crystal  space group  system  theory  magnetic moment of Re (on the site nearest the fault plane) [μB]  magnetic moment of Re (far from the fault) [μB]
Ag  Fm-3m  Re on Ag's site at the intrinsic stacking fault on (111)  DFT (r2SCAN)  2.31  2.18